{"formula": "α-quartz silicon dioxide", "case": "N_O-Cuᵢ associate, most stable geometry for each charge state", "xc": "DD-r²SCAN", "remark": "the supercell may bias an open shell's anisotropy; not checked against measurements", "strain derivative of the defect formation energy, dE_f/dε, for biaxial tension in the (001) plane, q = +2, EF at the VBM [meV/%]": -31, "strain sensitivity of the defect formation energy under [100] uniaxial tensile stress, signed minimum over orientations (q = +2, Fermi level at VBM) [meV/%]": -33, "maximum strain derivative of the defect formation energy over orientations, uniaxial tension along [100], charge state +2, Fermi level at the VBM [meV/%]": 7}
{"formula": "hydrogen-passivated silicon (110) surface outside the reaction site", "case": "reaction GeH4(g) → GeH3* + H* (dissociative adsorption; GeH3 goes to the Si atom and H to the Ge atom) at two bonded surface atoms (bare Si and bare Ge), lateral cell area of 1.25 nm²", "xc": "RPBE//r²SCAN+rVV10", "remark": "r2SCAN+rVV10 missed its lab check on barriers; a lower path may exist; one fragment hasn't reached its own site; other bonds change too", "ΔE‡_rev [eV]": 0.90}
{"formula": "attack of aqueous HO₂⁻ on the Si model cluster Si(OH)₃-SiH₃ that splits the Si–Si bond while preserving the anion's O–O linkage", "case": "3 added explicit waters, c(etchant) = 1 mol/L, along the associative path", "xc": "ωB97M-V/C-PCM//B3LYP-D4", "remark": "this method missed its lab check", "complexation free energy at 25 °C (reactant complex minus separated reactants) [kJ/mol]": -21.9, "ΔG‡(TS1) vs. separated reactants (Si–O formation, 25 °C) [kJ/mol]": 9.3, "ΔG of the first intermediate (adduct) vs. separated reactants at 25 °C [kJ/mol]": -9.3, "Gibbs free energy of TS2 (Si–Si bond cleavage) relative to the separated reactants at 25 °C [kJ/mol]": 14.0, "ΔG(IM2) relative to isolated reactants (bond cleaved, new group on central atom, T = 25 °C) [kJ/mol]": -17.0, "ΔG(separated reactants → H-transfer TS3) at 25 °C [kJ/mol]": -10.7}
{"formula": "a-SiN:H with 20 at.% H (Si₄₄N₆₂H₂₆ model)", "case": "reaction Si-H + HBr → Si-Br + H2 of one molecule with one Si-H bond, at one 1.47 Å bond picked as typical, with the attacked Si bonded to 1 H and 3 N, and the leaving H to 1 Si, with the molecule beside it, before it reacts", "xc": "r²SCAN+rVV10", "remark": "the glass is a bond-switching model", "net atomic charge on the attacked Si (Bader) [e]": 2.98, "partial charge (Bader) on the leaving H [e]": -0.68, "Bader charge q of the Br from the incoming molecule [e]": -0.08, "AIM charge on the hydrogen atom being transferred [e]": 0.08}
{"formula": "hexagonal silicon carbide (SiC)", "sg": "P6₃mc", "case": "P_Si at the (0001) double Shockley stacking fault (2SSF) of type (6,2), 4H polytype, Zhdanov stacking sequence running towards the silicon face, in the +1 charge state", "xc": "r²SCAN (VASP)", "remark": "not checked against measurements; uncertain by about 0.01 eV from the potential step across the fault", "energy change on moving the guest from a bulk cubic site on its lower-energy side of the polar fault to the site nearest the fault plane (negative if bound) [eV]": 0.100, "energy change on moving the guest from a bulk cubic site on its lower-energy side of the polar fault to the lowest-energy site near the fault (negative if bound) [eV]": 0.037}
{"formula": "clean TiN (100) facet", "case": "reaction MoO2Br2 → MoO2Br* + Br*, slab cell with a surface area of 1.16 nm²", "xc": "RPBE//r²SCAN+rVV10", "remark": "not checked against measurements", "reaction energy from the separated reactants to the adsorbed products [eV]": -2.04}
{"formula": "amorphous In-Ga-Zn-O (In:Ga:Zn = 1:1:4)", "case": "O atom (bonded to 1 In, 1 Ga and 1 Zn at 1.83 to 2.08 Å), non-defective cell, melt-quench realization 1", "xc": "r2SCAN", "remark": "such values missed their lab check; a learned potential made the glass; the sign means little, as η is near 1", "NQCC C_Q for ¹⁷O [MHz]": 4.23, "η (EFG)": 0.91}
{"formula": "Si(100)-(2×1) surface made up of H–Si–Si–OH dimers with all OH groups on one side of the row", "case": "band of the Si-O stretch of OH bonded to Si (one mode per cell) at the reacting site before the step O-H* + MoO2Cl2 → O-MoO2Cl* + HCl, A_cell = 1.2 nm²", "xc": "rev-vdW-DF2", "remark": "not checked against measurements", "IIR per cell (E ⊥ surface) [km/mol]": 54}
{"formula": "interstitial O at the (114)[1-10] symmetric tilt grain boundary in C11b MoSi₂", "case": "one solute per 0.81 nm² of boundary area", "xc": "PBEsol", "remark": "not checked against measurements", "segregation energy of the most favorable segregation site, with respect to an interstitial site in bulk MoSi₂ (negative for binding) [eV]": -2.56}
{"formula": "low-density non-crystalline InGaZnO₄ (mass density 5.24 g/cm³)", "case": "O atom (bonded to 1 In, 1 Ga and 1 Zn; 3.55 Å from the defect) at interstitial H (charge -1; as a hydroxyl; nearest metals Ga at 2.5 Å, In at 2.6 Å, Zn at 2.8 Å, In at 3.0 Å and In at 3.1 Å)", "xc": "r2SCAN", "remark": "not checked against measurements; a learned potential made the glass; metals trap two of the electrons, and in HSE06 such forms are almost never as stable as charge +1; without the cell's charged background, about 0.2 eV higher per unit of positive charge; with the core hole its sign may differ", "initial-state oxygen 1s core-electron binding energy minus its mean value in the film without defects [eV]": -0.03, "initial-state O 1s core-level shift (CLS) from the same atom's binding energy in the pristine structure [eV]": 0.13}
{"formula": "amorphous In-Ga-Zn-O (In:Ga:Zn = 3:1:1)", "case": "O atom (bonded to 1 In and 3 Zn at 1.96 to 2.14 Å), non-defective cell, melt-quench realization 4", "xc": "HSE06 on r²SCAN geometries", "remark": "such values missed their lab check; a learned potential made the glass", "NQCC C_Q for ¹⁷O [MHz]": 3.59}
{"formula": "amorphous Si₃N₄, surface groups: 4.3 NH₂/nm² + 4.3 NH/nm²", "case": "tetrakis(dimethylamido)molybdenum adsorbed on a full inhibitor layer of acetic acid (bound by AcOH + NH2* → C2H3O2* + NH3; 4.3 per nm²), less one molecule per cell,, slab cell with a surface area of 1.16 nm²", "xc": "optB88-vdW//r²SCAN+rVV10", "remark": "not checked against measurements; one patch of a glass that a learned potential made; the slab has a lower form", "ΔE_ads for the molecularly adsorbed state (negative = stable) [eV]": -1.03}
{"formula": "pair of neutral Ag and Tl atoms in vacuum", "case": "lowest state identified, atoms colliding head-on, vs. initial relative kinetic energy", "xc": "scalar-relativistic CCSD(T)", "remark": "not checked against measurements; lacks spin-orbit coupling, which matters here", "internuclear separation at closest approach for E = 1 eV [angstrom]": 2.087, "internuclear separation at closest approach for E = 3 eV [angstrom]": 1.978, "internuclear separation at closest approach for E = 10 eV [angstrom]": 1.782, "internuclear separation at closest approach for E = 30 eV [angstrom]": 1.555, "internuclear separation at closest approach for E = 100 eV [angstrom]": 1.277}
{"formula": "near-interface Sn_Ga plus H in an a-Al₂O₃/a-InGa₃Zn₂O₈ stack", "case": "0.7 Å into the a-InGa₃Zn₂O₈ from interface 1", "xc": "HSE06", "remark": "one site in one model; one charge is only metastable; the glass itself may hold the carrier; an unsure charge correction; this method missed its lab check", "thermodynamic transition level ε(+2/+1) relative to the valence band maximum of amorphous InGa₃Zn₂O₈ [eV]": 3.53}
{"formula": "aqueous [TiOF(OH)₃]²⁻ ion", "case": "singlet complex with a distorted square-pyramidal structure", "xc": "ωB97M-V/SMD//B3LYP-D4 with no outer waters", "orbital energy of the HOMO [eV]": -9.659, "LUMO level (possibly a diffuse orbital) [eV]": 0.927, "solvation free energy (continuum model) [kJ/mol]": -937.5, "dipole moment μ about the centre of mass [D]": 2.28}
{"formula": "(2×2)-O_hcp/Ru(0001) at θ_O = 0.25", "case": "surface Ru atom (bonded to O and 9 Ru, and to N of the adsorbate; 0.9 Å below the adsorbate-free surface's top heavy atom) beside intact adsorbed HfCp(NMe2)3, areal coverage of 0.99 per square nanometer", "xc": "RPBE ΔSCF on r²SCAN+rVV10 geometries", "remark": "its lab check passed, but had no case like this", "Ru 3d5/2 binding energy (referenced to the Fermi level, calibrated to one measured line) [eV]": 280.12, "XPS chemical shift of Ru 3d5/2 from the substrate component [eV]": 0.13}
{"formula": "hydroxylated monoclinic HfO2(-111), with 2.3 terminal OH and 2.3 bridging OH per nm²", "case": "reaction O-Hf(NEtMe)3* + O3 → O-Hf(NEtMe)2(NMeCHMe-OOOH)* (oxidant's insertion; following O-H* + Hf(NEtMe)4 → O-Hf(NEtMe)3* + HNEtMe; the grafted Hf is bonded to two O of the surface), 1.31 nm² cell", "xc": "r²SCAN+rVV10", "zero-point correction to the activation barrier (from an intermediate) [eV]": -0.01, "ZPE correction to the apparent activation barrier, measured from the separated reactants [eV]": -0.02, "ZPE(product) − ZPE(separated reactants) [eV]": 0.12}
{"formula": "thiophene adsorbed on bare NiAl(110)", "case": "non-dissociative adsorption, θ = 1.08 nm⁻²", "xc": "vdW-DF2", "shortest S(adsorbate)-Ni(surface) bond length [angstrom]": 2.30}
{"formula": "interstitial H in a stack of amorphous ZrO2 between TiN(001) electrodes with 5.2 more O per nm²", "case": "8.1 Å from the electrode's outer plane at interface 1, in the amorphous ZrO2, 8.6×10¹³ per cm²", "xc": "r2SCAN", "remark": "one site in one model", "q at EF of the electrode [e]": 1, "number of electrons donated to the metal gate by the defect, Bader partitioning": 0.33, "atoms-in-molecules (AIM) net charge on the hydrogen atom [e]": 0.58, "nearest-neighbour distance of the H atom (H–O) [angstrom]": 0.970}
{"formula": "the gas-phase reaction SiCl3(NiPr2) → SiCl3 + NiPr2", "xc": "PBE0-D3(BJ)", "Si-N bond length to the leaving ligand in the reactant [angstrom]": 1.680, "overall Wiberg-Mayer bond order between the leaving ligand and the rest of the complex": 0.91, "relaxed force constant of the breaking bond [N/m]": 492, "q_Bader(leaving ligand) in the reactant [e]": -0.72, "vertical bond dissociation energy, electronic energy only [kJ/mol]": 417}
{"formula": "cyclo[C(CH2)CHCHCHCH] adsorbed on Al/Sc-terminated Al3Sc(111) precovered with 12.1 N per nm²", "case": "lateral cell area: 1.16 nm²", "xc": "r²SCAN+rVV10//rev-vdW-DF2", "remark": "the same calculation in rev-vdW-DF2 missed its lab check on clean surfaces; the surface itself rearranges; the layer rearranges into a lower form than its reference; the layer has a lower arrangement that the search missed; may include a further rebuilding of the surface", "E_ads (negative if bound) [eV]": -3.78, "ΔE_ads relative to the clean surface (positive = weaker adsorption) [eV]": -1.16}
{"formula": "missing O atom near the interface of amorphous Al₂O₃ with amorphous InGaZnO₄", "case": "1.4 Å into the amorphous Al2O3 from interface 2, total charge +2, reaction: H in the O vacancy + H on a nearby anion → the vacancy + H2", "xc": "HISS", "remark": "one path at one site in one model; the start differs between HSE06 and r2SCAN; the end differs between HSE06 and r2SCAN; not checked against measurements", "reaction energy [eV]": 0.98}
{"formula": "MoO₂(NH₂)Cl* + H* → MoO₂(NH₂)* + HCl* on the Mo/N-terminated β-Mo₂N(001) surface", "xc": "optB88-vdW//rev-vdW-DF2", "remark": "the same calculation in rev-vdW-DF2 missed its lab check; probably too high; only an estimate, as no saddle converged; the top lies below the separated reactants or products", "activation barrier with respect to the separately adsorbed reactants [eV]": 2.34}
{"formula": "orthorhombic zirconium disilicide (ZrSi₂)", "sg": "Cmcm", "case": "vacancies created by randomly removing Si atoms, concentration 18% on the silicon sublattice, 11.8 per 100 sites overall", "xc": "LDA on PBEsol geometries", "density of states at the Fermi level [states/(eV atom)]": 0.44}
{"formula": "pristine Co(0001)", "case": "surface Co atom (bonded to H and 9 Co; level with the adsorbate-free surface's top heavy atom; one of 2 alike) beside reacted B2H6 (split into B2H5 (on Co) and H (on Co)), areal coverage of 1.19 per square nanometer", "xc": "r²SCAN on r²SCAN+rVV10 geometries", "remark": "other products may be lower", "atoms-in-molecules (AIM) charge on Co in the ground state [e]": 0.07, "q_Bader(Co) with the core hole (hole charge included) [e]": -0.05, "ground-state local spin moment of Co [μB]": 1.81, "m_spin at the Co site (core hole present) [μB]": 0.46}
{"formula": "the reaction cyclo[CH(O)CH2CH2CHCHCH2CH2CH]* → cod* + O* on Ir(111)", "case": "cod: 1,5-cyclooctadiene", "xc": "optB88-vdW//rev-vdW-DF2", "remark": "the same calculation in rev-vdW-DF2 missed its lab check", "activation energy from the adsorbed reactant [eV]": 0.91}
{"formula": "Al on Sn's site in free-standing monolayer 1T-SnS2", "xc": "HSE06", "remark": "such sites, shapes and spins missed their lab check", "net spin polarization N_↑ − N_↓ in the +2 charge state [μB]": 1, "d_min(Al–S) in charge state +2 [angstrom]": 2.24, "net Bader charge of Al in the +2 charge state [e]": 2.33, "net spin polarization N_↑ − N_↓ in the +1 charge state [μB]": 0.0, "d_min(Al–S) in charge state +1 [angstrom]": 2.38, "net Bader charge of Al in the +1 charge state [e]": 2.35}
{"formula": "O_i defect in amorphous In-Zn oxide, cation ratio In:Zn = 2:1", "case": "charge -2, as an oxide ion, with O bonded to In at 2.05 Å, In at 2.11 Å, In at 2.19 Å", "xc": "r2SCAN", "remark": "a learned potential made the glass", "maximum harmonic wavenumber ν̃_max of the defect atoms, host held fixed [cm^-1]": 599, "Bader partial charge on that oxygen [e]": -1.28}
{"formula": "amorphous Si2N2O with 1.7 NH2, 3.4 OH and 3.4 NH per nm²", "case": "reaction N-H* + SiCl4 → N-SiCl3* + HCl, 1.18 nm² cell, gas at 10 Pa", "xc": "transition-state theory on rev-vdW-DF2//r²SCAN+rVV10", "remark": "this method missed its lab check on sticking probabilities; its edge-sharing tetrahedra may be unusually reactive; one patch of a glass that a learned potential made; the slab has a lower form", "log10[k(250 °C)/s⁻¹] for the adsorbed precursor state reacting": 6.2}
{"formula": "bare W(110) surface", "case": "WCl5 adsorbed on a full inhibitor layer of bis(dimethylamino)dimethylsilane (bound by SiMe2(NMe2)2 → SiC4H12N* + C2H6N*; 1.3 per nm²), at a gas pressure of 10 Pa, in a 1.48 nm² simulation cell", "xc": "transition-state theory on rev-vdW-DF2//r²SCAN+rVV10", "remark": "not checked against measurements; it binds more strongly between the inhibitors; the adsorbed precursor is ionized, so this holds only at about one per cell; with estimated vibrations", "log10 θ_mol,eq (fractional, non-reactive) at 400 °C": -5.1}
{"formula": "a free-standing (101) film of 8 cation layers cut from polar orthorhombic (Pca21) ZrO2", "case": "polar axis c, with 3 × (O replaced by NH) on each face per 37 Å² cell, faces named by its polarization as cut", "xc": "one-shot HSE06 on r²SCAN+rVV10 orbitals and geometries", "remark": "not checked against measurements; the film left that phase as it relaxed, and what it became depends on the search; sensitive to the arrangement of H; the k-mesh can miss a band edge", "ionization energy I at the face with positive polarization charge [eV]": 5.24, "IP on the negative side of the polarization [eV]": 5.24, "Eea (positively polarised face) [eV]": 0.81, "electron affinity of the negative polar surface [eV]": 0.81, "calculated band gap (counting any surface states) [eV]": 4.42}
{"formula": "wurtzite GaN with Li on 8.33% of the cation sites and P on 8.33% of the cation sites", "case": "stress-free, one quasi-random Ga40Li4P4N48 cell", "xc": "r²SCAN+rVV10", "remark": "not checked against measurements", "c-axis longitudinal acoustic velocity with piezoelectric stiffening [km s⁻¹]": 7.59}